{"compound": "monoclinic HfO2", "space_group": "P21/c", "system": "Lu on Hf's site next to Nb on Hf's site, charge 0, atom: O with 1 Nb at 1.89 Å, 1 Hf at 2.18 Å and 1 Lu at 2.21 Å, 1.9 Å from the defect", "method": "DFT-r2SCAN", "Bader charge of O (ground state) [e]": -1.21, "change in the Bader charge of O (from the perfect crystal) [e]": 0.09}